Computed values

r2SCAN meta-GGA run on cubic Ca-Tl compound CaTl3 (space group Pm-3m) finished: density = 9.66 g cm⁻³, energy above the convex hull of competing phases = -7 meV/atom, crystal binding energy relative to isolated atoms = 2.37 eV per atom, density of states at the Fermi energy = 0.48 per eV per atom
a study of an altermagnet's splitting in HSE06 (with r²SCAN+U+rVV10's k-mesh correction) run on orthorhombic Ti2BrCl3 (space group Ima2) finished: mean AM spin splitting at the HSE06 level = 0.026 eV
r²SCAN+rVV10 run on rhombohedral NiAlO3 (nickel aluminum oxide) (space group R3) finished: net magnetization = 0.20 μB per atom
r²SCAN+rVV10 run on IrAs (space group Pnma) finished: density = 14.00 g cm⁻³, energy above the convex hull of competing phases = 232 meV/atom, crystal binding energy relative to isolated atoms = 5.51 eV per atom, density of states at the Fermi energy = 0.42 per eV per atom
r2SCAN meta-GGA run on trigonal Li2ZrAs2 (lithium zirconium arsenide) (space group P-3m1) finished: density = 4.54 g cm⁻³, energy above the convex hull of competing phases = -45 meV/atom, crystal binding energy relative to isolated atoms = 3.95 eV per atom, density of states at the Fermi energy = 0.05 per eV per atom
r²SCAN+U+rVV10 run on monoclinic KCo2O3 (potassium cobalt oxide) (space group Cc) finished: V/N = 13.9 Å^3/atom
PBEsol, harmonic run on rhombohedral chromous iodide (space group R-3) finished: lowest Γ-point optical phonon frequency (PBEsol, negative if imaginary) = 56 cm⁻¹, PBEsol maximum zone-center phonon frequency without the nonanalytic term = 203 cm⁻¹, minimum phonon wavenumber over wave vectors that double the unit cell (DFT-PBEsol, negative when imaginary) = 27 cm⁻¹, largest imaginary phonon frequency from PBEsol (shown as negative, 0 if none) = 0 cm⁻¹, maximum lattice vibrational frequency at the PBEsol level = 203 cm⁻¹, centroid of the PBEsol phonon density of states = 99 cm⁻¹
r2SCAN meta-GGA run on BaPd2Si2 (space group I4/mmm) finished: density = 6.23 g cm⁻³, crystal binding energy relative to isolated atoms = 4.60 eV per atom, density of states at the Fermi energy = 0.48 per eV per atom
GGA-PBE run on rhombohedral Na3GdCl6 (sodium gadolinium chloride) (space group R-3) finished: formation energy = -2.04 eV per atom
GGA-PBEsol run on Ti3Fe3N (space group Fd-3m) (remark: the magnetic order is undecided) finished: net magnetization = 0.16 μB per atom
r2SCAN meta-GGA run on orthorhombic CsNiAs (cesium nickel arsenide) (space group Pnma) finished: V/N = 30.7 Å^3/atom
GGA-PBE run on cubic Lu-Pt-Al compound LuPt2Al (space group Fm-3m) finished: density = 14.00 g cm⁻³, energy above the convex hull of competing phases = 118 meV/atom, crystal binding energy relative to isolated atoms = 5.70 eV per atom, density of states at the Fermi energy = 0.45 per eV per atom
GGA-PBE run on tetragonal Cr2RuO6 (chromium ruthenium oxide) (space group P42/mnm) finished: maximum local magnetic moment = 1.65 μ_B, μ_0M_s = 0.26 T, magnitude of the spin polarisation P at the Fermi energy = 82 %
r2SCAN meta-GGA run on thallium monofluoride-II finished: formation energy = -1.88 eV per atom [observed: formation enthalpy -325.5 kJ/mol (rhomb, 298 K)]
r2SCAN meta-GGA run on ScPtAl2 (space group Cmcm) finished: formation energy = -1.05 eV per atom
r2SCAN meta-GGA run on rhombohedral lithium metaantimonate (space group R3c) finished: density = 5.74 g cm⁻³, energy above the convex hull of competing phases = 20 meV/atom, crystal binding energy relative to isolated atoms = 4.36 eV per atom
GGA-PBE run on monoclinic Ca2NiOsO6 (calcium nickel osmium oxide) (space group P21/c) finished: formation energy = -1.82 eV per atom
r²SCAN+rVV10 run on Y3Mn4ZnAl (space group C2/m) finished: density of states at the Fermi energy = 0.635 per eV per atom
r²SCAN+U run on monoclinic KVTcO5 (potassium vanadium technetium oxide) (space group P21/m) finished: maximum local magnetic moment = 1.21 μ_B, μ_0M_s = 0.00 T, magnetic energy difference ΔE = E_other − E_FM (lowest-energy other order) = -316 meV per magnetic atom
r²SCAN+rVV10 run on tetragonal CsCrH2 (cesium chromium hydride) (space group I-42d) finished: formation energy = 0.00 eV per atom
HSE06 hybrid DFT run on CsSrBi (space group Pnma) finished: calculated E_g (direct) = 1.50 eV
r²SCAN+rVV10 run on RbAgTe (space group P4/nmm) finished: O2 uptake by weight in the first reaction step = 5.0 %
GGA-PBE run on Mg2PtCuIn2 (space group C2) finished: V/N = 19.4 Å^3/atom
GGA-PBEsol run on rhombohedral indium trihydroxide (space group R3c), compare: structure finished: V_0 (PBEsol) = 9.15 Å^3/atom, PBEsol formation energy = -1.274 eV per atom [observed: In(OH)3 (Im-3): formation enthalpy -895 kJ/mol (298 K)]